At the DFT (LDA) level, a two-dimensional crystal of BP shows a mean in-plane Young's modulus of the sheet of 140.6 N/m.